Computed values

According to r2SCAN+rVV10, a-Al2O3–SiO2–K2O–B2O3 (22 mol% Al2O3, 42.5 mol% SiO2, 19.7 mol% K2O, 15.7 mol% B2O3) (remark: a learned potential made the glass) has a harmonic c_V at 500 K of 0.974 kJ/(kg K) and a harmonic c_V at 600 K of 1.03 kJ/(kg K).
According to r2SCAN+rVV10, a-Ag15Ge15Sb20Se50 (at.%) (remark: a learned potential made the glass) has a harmonic c_V at 100 K of 0.208 kJ/(kg K), a harmonic c_V at 150 K of 0.239 kJ/(kg K), a harmonic c_V at 200 K of 0.253 kJ/(kg K), a harmonic c_V at 250 K of 0.260 kJ/(kg K), a harmonic c_V at room temperature of 0.264 kJ/(kg K) and a harmonic c_V at 400 K of 0.269 kJ/(kg K).